First-principles data

InGaTe2 in Pm, neutral In vacancy (site 3 of 3), 24-atom cell / DFT-r2SCAN / density of states within about 0.4 eV of the Fermi energy 0.337 states/eV per atom
CdCr2S4 in I41/amd, bismuth at the cadmium position (Bi_Cd), 1 of 4 replaced / PET-OMat-S (machine-learned potential) / energy of substitution 1.7 eV